a photovoltaic cell's simulation (drift-diffusion, with HSE06's gap and AMSET on r2SCAN+U's bands) gives Ruddlesden–Popper Sr3Ti2O7 a η_cell under solar irradiation of 0.213 %, a FF (solar illumination) of 74 %, an Isc per watt of incident sunlight of 1 mA/W and a Voc (solar illumination) of 2.37 V. a photovoltaic cell's simulation (drift-diffusion, with HSE06's gap and AMSET on r2SCAN's bands) gives SbSe2 [#36] a η_cell under solar irradiation of 3.52 %, a FF (solar illumination) of 47 %, an Isc per watt of incident sunlight of 460 mA/W and a Voc (solar illumination) of 0.16 V. a photovoltaic cell's simulation (drift-diffusion, with HSE06's gap and AMSET on r2SCAN+U's bands) gives ilmenite-type zinc metatitanate [#148] a η_cell under solar irradiation of 0 %. a photovoltaic cell's simulation (drift-diffusion, with HSE06's gap and AMSET on r2SCAN's bands) gives orthorhombic LaGaO3 [Pnma] a η_cell under solar irradiation of 0 %. a photovoltaic cell's simulation (drift-diffusion, with HSE06's gap and AMSET on r2SCAN's bands) gives Ga4SnSb2Se [I-42m] a η_cell under solar irradiation of 2 %, a FF (solar illumination) of 42 %, an Isc per watt of incident sunlight of 395 mA/W and a Voc (solar illumination) of 0.12 V. a photovoltaic cell's simulation (drift-diffusion, with HSE06's gap and AMSET on r2SCAN's bands) gives Ag2CdGeTe4 [#82] a η_cell under solar irradiation of 3.25 %, a FF (solar illumination) of 47 %, an Isc per watt of incident sunlight of 455 mA/W and a Voc (solar illumination) of 0.15 V. a photovoltaic cell's simulation (drift-diffusion, with G0W0's gap and AMSET on r2SCAN's bands) predicts that Na3BiO4 [#13] (light: sun, lifetime: 1, gap: G0W0, bands: semilocal) has a η_cell under solar irradiation of 0.87 %, a Voc (solar illumination) of 2.32 V, an Isc per watt of incident sunlight of 5 mA/W and a FF (solar illumination) of 72 %. a photovoltaic cell's simulation (drift-diffusion, with G0W0's gap and AMSET on r2SCAN's bands) predicts that CdAlSbS [#160] (light: sun, lifetime: 1, gap: G0W0, bands: semilocal) has a η_cell under solar irradiation of 10.6 %, a Voc (solar illumination) of 0.45 V, an Isc per watt of incident sunlight of 350 mA/W and a FF (solar illumination) of 68 %.